First-principles data

a bilayer of GaSe-type GaInTe2 (Te-In-Ga-Te from the bottom) on GaSe-type GaInTe2 (Te-Ga-In-Te from the bottom) in AbbA BaaB stacking, sites lettered from the bottom, anions in capitals by optB86b-vdW (remark: not checked against measurements) -> interlayer shear mode frequency in the rigid-layer approximation 11.6 1/cm, interlayer breathing mode of rigid layers 21.7 1/cm
a bilayer of BiTeBr (Br-Bi-Te from the bottom) on BiTeBr (Te-Bi-Br from the bottom) in AbC AbC stacking, sites lettered from the bottom, anions in capitals by optB86b-vdW (remark: not checked against measurements) -> interlayer shear mode frequency in the rigid-layer approximation 12.3 1/cm, interlayer breathing mode of rigid layers 21.5 1/cm